Compound	Space group	Functional	Remark	ω_max (no LO–TO splitting) [cm⁻¹]	Zero-point energy [eV/atom]	Molar vibrational entropy at 298 K (per mole of formula units) [J/(mol K)]
tetragonal ZnI₂	I4₁/acd	rev-vdW-DF2	-	186	0.018	150.0
anti-NiAs-type RhB	-	rev-vdW-DF2	-	661	0.060	41.1
Mo2C	Pbcn	rev-vdW-DF2	-	697	0.063	64.5
orthorhombic Cu₄O₃	Fddd	rev-vdW-DF2	open d shells are described poorly without a U	630	0.053	183.5
B13N2	R-3m	rev-vdW-DF2	has imaginary modes; its phonons are doubtful	1495	0.130	117.3
triclinic WO₃	-	rev-vdW-DF2	has imaginary modes	1052	0.072	78.6
CuP2	P21/c	rev-vdW-DF2	-	476	0.047	78.6
tetragonal V₅Si₃	-	rev-vdW-DF2	-	540	0.051	172.6
orthorhombic TiZn₁₆	Cmcm	rev-vdW-DF2	-	242	0.024	690.9
WAl12	Im-3	rev-vdW-DF2	-	360	0.041	343.0
rhombohedral MoF₃	R3̄c	rev-vdW-DF2	has imaginary modes; open d shells are described poorly without a U	587	0.051	101.1
orthorhombic Ta₃Br₇	Cmce	rev-vdW-DF2	-	247	0.025	392.0
rutile ZnF₂	-	rev-vdW-DF2	-	496	0.045	78.8